NbBa2LaO6 in #38 by HSE06@PBE => theoretical band gap 4.27 eV
SnPbS2 in #166 by PET-OMat-S (machine-learned potential) => elastic constant C44 42.79 GPa, Poisson's ratio (Hill average) 0.290, longitudinal speed of sound in a polycrystal 3.793 km/s, transverse speed of sound in a polycrystal 2.064 km/s, elastic Debye temperature 231.4 K
zinc-blende tantalum carbide by PET-MAD-S 1.6 (machine-learned potential) => formation energy -0.24 eV/atom [observed: TaC (Fm-3m): formation enthalpy -143.6 kJ/mol (298 K)]
Ta4NbWCN5 in Pm, +1.5% uniaxial strain along [010] by DFT-PBE => theoretical band gap 0.00 eV
NbWS2Se2, sheet by DFT (r2SCAN) => density of states within about 0.2 eV of the Fermi level 0.467 states/eV per atom
NbLa3O7 in #65 by SevenNet-0 (machine-learned potential) => lowest optical phonon at the zone centre (negative if imaginary) -72.82 cm⁻¹
wolframite-type scandium tantalate, +1.5% uniaxial deformation along [001] by SevenNet-l3i5 (machine-learned potential) => energy relative to the unstrained cell 1.687 meV/atom, uniaxial stress, positive in tension 3.038 GPa
Er2Fe14Ga3C2 in C2/m by DFT-PBE => volume 12.6 Å³/atom
MoWSe4, ultrathin sheet, in-plane strain: +1.5%, biaxial by GFN1-xTB (tight binding) => energy relative to the unstrained cell 4.712 meV/atom, mean in-plane stress, positive in tension 1.536 N/m
Al2TaTi in #38, biaxial ε_∥ = +1%, (010) plane by DFT-PBEsol => density of states within about 0.4 eV of the Fermi level 0.663 states/eV per atom, energy relative to the unstrained cell 2.908 meV/atom, mean in-plane stress, positive in tension 3.003 GPa
VTaTi2ZrN5 in #44, uniaxial ε_[001] = -4.5%, ε_⊥ = 0 by DFT-PBE => density of states within about 0.2 eV of the Fermi level 0.505 states/eV per atom, spin polarisation near the Fermi level 17.62 %, largest spin moment on one atom 0.895 μB, energy relative to the unstrained cell 34.38 meV/atom, uniaxial stress, positive in tension -24.91 GPa
GaAlPAs in #115 by PET-OMat-S (machine-learned potential) => volume 22.2 Å³/atom
CaAlMn2Bi4 in Pmm2 by DFT (r2SCAN) => volume 27.3 Å³/atom
Pt2SnTaTe8 in #10 by r2SCAN+D3(BJ) => volume 27.9 Å³/atom
HfZr2NbO8 in R-3m, at 5 GPa by PET-OMat-S (machine-learned potential) => volume 10.8 Å³/atom
MoCrO6, ultrathin sheet, in-plane strain: +1%, biaxial by PET-OMAD-S (machine-learned potential) => energy relative to the unstrained cell 0.866 meV/atom, mean in-plane stress, positive in tension 0.783 N/m